Calculated properties

compound, space group, functional, result
In₂GaN₂As, P3m1, PET-OMat-S (machine-learned potential), polycrystalline shear modulus in the Voigt-Reuss-Hill approximation 29.53 GPa; isotropic Young's modulus in the Voigt–Reuss–Hill (VRH) scheme 79.32 GPa; elastic stiffness constant C11 123.4 GPa; elastic stiffness constant C12 62.53 GPa; elastic stiffness constant C13 57.68 GPa; elastic stiffness constant C33 159.5 GPa
ordered GaAs₀.₅P₀.₅, Cm, PET-OMAD-S (machine-learned potential), polycrystalline shear modulus in the Voigt-Reuss-Hill approximation 40.60 GPa; isotropic Young's modulus in the Voigt–Reuss–Hill (VRH) scheme 102.0 GPa; highest Γ-point phonon frequency of the simulation cell 343.0 1/cm; GaAs–GaP mixing energy (P63mc endmembers as reference) 5.606 meV per atom; Poisson's ratio ν_H in the Hill approximation 0.257; Vickers hardness (empirical model) 6.131 GPa
Ba-Pt-Zn compound BaPtZn, P6₃/mmc, SevenNet-l3i5 (machine-learned potential), polycrystalline shear modulus in the Voigt-Reuss-Hill approximation 13.00 GPa; isotropic Young's modulus in the Voigt–Reuss–Hill (VRH) scheme 36.10 GPa; elastic stiffness constant C11 80.67 GPa; elastic stiffness constant C12 64.23 GPa; elastic stiffness constant C13 41.11 GPa; elastic stiffness constant C33 56.87 GPa
Sr₄GeTe₅, I4/mmm, PET-OMat-S (machine-learned potential), polycrystalline shear modulus in the Voigt-Reuss-Hill approximation 19.81 GPa; isotropic Young's modulus in the Voigt–Reuss–Hill (VRH) scheme 49.48 GPa; elastic stiffness constant C11 58.04 GPa; elastic stiffness constant C12 29.49 GPa; elastic stiffness constant C13 10.43 GPa; elastic stiffness constant C33 78.51 GPa